r2SCAN+rVV10 run on β-Si3N4(0001) with 6.0 OH and 6.0 NH per nm², carrying the product of Ru(chd)(CO)3 → Ru(chd)(CO)2* + CO, reaction Ru(chd)(CO)2* + H2 → Ru(chd)(CO)2(H2) (which leaves the surface), surface cell area 1.50 nm² (remark: the reference surface relaxed to a lower form; the slab has a lower form) finished: Ru-H distance at the transition state (a bond that the reaction forms) = 2.35 Å, Ru-O distance at the transition state (a bond that the reaction breaks) = 3.07 Å, lower bound on the transition state's imaginary frequency = 100 cm-1, zero-point correction to the transition-state energy (relative to the separated reactants) = 0.06 eV